First-principles data

Crystal	System	Method	Remark	Surface stress along the cell's 6.40 Å edge (positive if tensile) [N/m]	Surface stress perpendicular to the cell's 6.40 Å edge (positive if tensile) [N/m]	Magnitude of the shear surface stress along the cell's 6.40 Å edge [N/m]
a free-standing (100) film of 6 cation layers cut from rutile (P42/mnm) SnO2	2×1 cell, with 2 HF taken up on each face per 30 Å² cell	r²SCAN+rVV10	not checked against measurements	-0.14	0.94	0.00